DFT results

r2SCAN+rVV10 on rev-vdW-DF2 geometries run on bare Cu(100), ordered monolayer of the phosphonic acid C8H19O3P (R-PO(OH)2 → RPO3* + H2, R = octyl) (remark: not checked against measurements; a small difference, which magnifies errors) finished: incremental reaction energy per added molecule (3.94 → 4.51 nm⁻², negative if exothermic) = 0.0 eV, incremental reaction energy per added molecule (4.51 → 5.26 nm⁻², negative if exothermic) = 2.5 eV
ωB97M-V//r2SCAN+rVV10 run on aminated monoclinic HfO2(001), with 3.8 bridging NH2 and 3.8 bridging OH per nm², inhibitor layer of aniline (bound by aniline + NH2* → C6H6N* + NH3), 1.06 nm² cell (remark: r2SCAN+rVV10 missed its lab check on layers' densities and losses; the slab has a lower form) finished: mean reaction energy of the molecules added between 0 and 0.9 per nm² = -0.08 eV, mean reaction energy of the molecules added between 0.9 and 1.9 per nm² = -0.20 eV, mean reaction energy of the molecules added between 1.9 and 2.8 per nm² = -0.21 eV, mean reaction energy of the molecules added between 2.8 and 3.8 per nm² = -0.34 eV